Benchmark for InSb-I

Lattice thermal conductivity at 300 K
- calculated, Boltzmann equation in r²SCAN+rVV10: 15.7 W/(m K)
- calculated, Boltzmann equation in the hybrid HSE06: 17.11 W/(m K)
- calculated, PET-MAD-S 1.6 (machine-learned potential): 16.35 W/(m K)
- calculated, DFT (r2SCAN): 16.05 W/(m K)
- calculated, DFT (PBEsol): 13.91 W/(m K)
- calculated, PET-OMAD-S+D3(BJ) (machine-learned potential): 13.71 W/(m K)
- calculated, PET-OMat-S (machine-learned potential): 10.77 W/(m K)
- calculated, PET-OMAD-S (machine-learned potential): 13.87 W/(m K)
- calculated, r²SCAN+rVV10: 16 W/(m K)
- calculated, PET-MAD-S 1.6+D3(BJ) (machine-learned potential): 16.89 W/(m K)
- lab: 17 W/(m K) (thermal conductivity, zincblende, 298 K)
- lab: 16 W/(m K) (thermal conductivity, 300 K, lattice part)
- lab: 18 W/(m K) (thermal conductivity, 1e+17 carriers per cm³, 273 K, n-type)

Poisson's ratio
- calculated, hybrid DFT (HSE06): 0.271
- calculated, HSE06+D3: 0.289
- calculated, RPBE: 0.257
- calculated, DFT (PBE): 0.277
- calculated, vdW-DF-cx: 0.295
- calculated, DFT (PBEsol): 0.293
- calculated, revPBE+D3: 0.3
- calculated, PBE0: 0.272
- calculated, PBE+D3(BJ): 0.297
- calculated, PET-OMat-S (machine-learned potential): 0.309
- calculated, rev-vdW-DF2: 0.286
- calculated, DFT (LDA): 0.293
- calculated, DFT (r2SCAN): 0.279
- calculated, PW91: 0.274
- lab: 0.27 (sphalerite)

Young's modulus
- calculated, DFT (PBEsol): 52.62 GPa
- calculated, DFT (LDA): 57.7 GPa
- calculated, PBE0: 61.7 GPa
- calculated, PBE+D3: 51.5 GPa
- calculated, HSEsol: 65.1 GPa
- calculated, PET-OMat-S+D3(BJ) (machine-learned potential): 33.46 GPa
- calculated, PET-OMat-S (machine-learned potential): 42.9 GPa
- calculated, PET-OMAD-S (machine-learned potential): 60.59 GPa
- calculated, DFT (r2SCAN): 57.44 GPa
- calculated, hybrid DFT (HSE06): 60.1 GPa
- calculated, BLYP: 45 GPa
- calculated, DFT (PBE): 49.68 GPa
- calculated, vdW-DF3-opt2: 49.8 GPa
- calculated, AM05: 54.6 GPa
- lab: 61.9 GPa (zincblende, isotropic polycrystal average)